According to vdW-DF-cx, ZnSiSb2 (space group P3m1, #156) has a near-Fermi-level density of states (DOS, window half-width ≈ 0.2 eV) of 0.300 states/eV per atom.
At the GGA-PBE level, AgTa2Sb3 (space group P-4m2, #115) shows a near-Fermi-level density of states (DOS, window half-width ≈ 0.2 eV) of 0.519 states/eV per atom.
At the WC level, ZrTa2WC4 (space group Cmmm, #65) (+3% biaxial strain in the (010) plane) shows a near-Fermi-level density of states (DOS, window half-width ≈ 0.2 eV) of 0.326 states/eV per atom, a strain-induced change in total energy of 46.94 meV per atom and an average in-plane normal stress (+ tensile, − compressive) of 20.69 GPa.
At the GGA-PBEsol level, Ag6CS (space group P-6m2, #187) (on the lattice of Ag6CSe) shows a near-Fermi-level density of states (DOS, window half-width ≈ 0.2 eV) of 0.300 states/eV per atom.
According to AM05, MnAu2 (space group I4/mmm) (+3% biaxial strain in the (001) plane) has a near-Fermi-level density of states (DOS, window half-width ≈ 0.2 eV) of 0.351 states/eV per atom, an average Fermi velocity of 7.395 10⁵ m/s, a spin polarisation of the electronic states near the Fermi level of -10.05 %, a largest on-site spin moment of 3.781 Bohr magnetons, a strain-induced change in total energy of 13.15 meV per atom and an average in-plane normal stress (+ tensile, − compressive) of 4.726 GPa. When unstrained MnAu2 (tetragonal, I4/mmm) is measured, the ordered moment is 3.04 μB (for Mn, 290 K).
At the DFT-LDA level, D022 TaAl3 (space group I4/mmm, #139) shows a near-Fermi-level density of states (DOS, window half-width ≈ 0.2 eV) of 0.148 states/eV per atom and an average Fermi velocity of 3.432 10⁵ m/s.
At the revPBE level, TaNbCN (space group P3m1, #156) (-1.2% biaxial strain in the (10-10) plane) shows a near-Fermi-level density of states (DOS, window half-width ≈ 0.2 eV) of 0.650 states/eV per atom, an average Fermi velocity of 3.659 10⁵ m/s, a strain-induced change in total energy of 2.962 meV per atom and an average in-plane normal stress (+ tensile, − compressive) of -2.542 GPa.
At the GGA-PBE level, Hf2Nb2TaC5 (space group R3m, #160) shows a near-Fermi-level density of states (DOS, window half-width ≈ 0.2 eV) of 0.292 states/eV per atom.